Li₂TaNbO₆ in R3̄, +1.6% biaxial strain in the (0001) plane by MACE-MPA-0 (machine-learned potential) => energy relative to the unstrained cell 4.258 meV/atom, mean in-plane stress, positive in tension 3.777 GPa
NaLiS in P63/mmc by PET-OMAD-S+D3(BJ) (machine-learned potential) => volume 16.0 Å³ per atom
PbAlGeH in P3m1 by PBEsol => volume 18.3 Å³ per atom
MgZnO₂ in Cm, -1% biaxial strain in the (010) plane by PBEsol => volume 11.7 Å³ per atom
MoSnS₄, 2D sheet by PBE => mean distance to the nearest neighbour 2.452 Å, height between the outermost atoms 2.864 Å, lattice constant a 3.471 Å, lattice constant b 6.500 Å, mean distance from the Mo site to its 6 nearest neighbours 2.437 Å
TiGe₃O₈ in C2/m by MACE-MPA-0 (machine-learned potential) => volume 9.9 Å³ per atom
Os4GeSi3 in R3, -1.5% biaxial strain in the (11-20) plane by PBEsol (remark: doubtful: the k-points may have missed a band edge, or a crossing of bands) => mean electron effective mass 2.43 electron masses
Fe₅CoB₆ in Amm2, +2.4% biaxial strain in the (100) plane by PBE => net magnetic moment 0.61 μB per atom
MgZn3Se4 in P3m1, +4.5% biaxial strain in the (0001) plane by PBE => energy relative to the unstrained cell 28.18 meV/atom, mean in-plane stress, positive in tension 4.151 GPa
BaSrTa2O6 in P4/mmm, on the lattice of BaSrRu2O6 by PBEsol (remark: doubtful) => density of states within about 0.2 eV of the Fermi level 0.222 states/eV per atom
chromium(III) sulfide in R3̄, +2.4% uniaxial strain along [0001] by r2SCAN => largest spin moment on one atom 2.465 μB [measured: unstrained Cr2S3 (β, R-3): ordered moment 1.82 μB (for Cr, 4.2 K, Cr III site)]
BaPbHf₂O₆ in Amm2 by PBE => calculated smallest direct gap 3.969 eV
chalcopyrite lithium indium telluride by PET-OMat-S (machine-learned potential) => shear modulus (Hill average) 8.84 GPa, Young's modulus (Hill average) 23.47 GPa, elastic constant C11 28.37 GPa, elastic constant C12 17.74 GPa, elastic constant C13 19.88 GPa, elastic constant C33 33.96 GPa
PbCdSe2 in P-6m2 by r2SCAN+rVV10 => formation energy -0.40 eV per atom
TaNb₃V₂N₆ in P3m1, -0.75% biaxial strain in the (0001) plane by r2SCAN => density of states within about 0.4 eV of the Fermi level 0.135 states/eV per atom, energy relative to the unstrained cell 2.953 meV/atom, mean in-plane stress, positive in tension -5.951 GPa
InB3Al2N6 in P3m1 by PBE => mean electron effective mass 0.82 electron masses